crystal  symmetry  functional  average volume per atom [Å3/atom]
GaO  Aea2  DFT-r2SCAN  14.5
Ba₂Ca₂MgSi₂N₆  #15  DFT-r2SCAN  15.3
PbSb₂Te₄  #166  r2SCAN+rVV10  33.2
Lu₁₅ScTi₇GeO₄₀  #1  r2SCANh  13.8